DFT results

| compound | symmetry | case | theory | remark | result |
|---|---|---|---|---|---|
| 2×1-reconstructed clean Ge(001) | - | reaction As (second layer) + Ge (top layer) → As (top layer) + Ge (second layer) (direct exchange between the top two layers; the two bonded atoms swap places directly, with no adatom or vacancy to help), 2.56 nm² cell | transition-state theory on rev-vdW-DF2//r2SCAN+rVV10 | not checked against measurements | log10(k/s⁻¹) at 300 °C 4.1; log10(k/s⁻¹) at 400 °C 5.5; log10(k/s⁻¹) at 500 °C 6.5 |
| amorphous InGaZnO$_4$ with a surface OH density of 6.9 nm⁻² | - | surface O atom (bonded to H and Ga, and to Hf of the adsorbate; 0.7 Å below the adsorbate-free surface's top heavy atom) beside intact adsorbed HfCp(NMe2)3, coverage 0.86 per nm² | r2SCAN on r2SCAN+rVV10 geometries | one small patch, and a learned potential made the glass; the surface is metastable, as it has a lower form | atoms-in-molecules (AIM) charge on O in the ground state -1.32 e; Bader charge of O with the core hole (hole charge included) -0.82 e |
| monoclinic HfO2 | P21/c | N on O's site, charge 0, spin 1/2, on the O site with 3 Hf at a mean 2.08 Å, about C1 symmetry, nucleus: O with 3 Hf at 2.03 to 2.15 Å, 2.78 Å from the atom with the most spin | r2SCAN on HSE06 geometries | this charge is never the stable one | ¹⁷O quadrupole coupling constant 0.81 MHz; Voronoi spin population of the atom 0.036 electrons |
| low quartz (SiO$_2$) | - | nitrogen replacing oxygen complexed with phosphorus replacing silicon, charge -1, spin 1/2, about C1 symmetry, nucleus: Si with 4 O at 1.60 to 1.62 Å, 2.99 Å from the atom with the most spin | DD-PBE0 on HSE06 geometries | this charge is never the stable one | Voronoi spin population of the atom 0.000 electrons |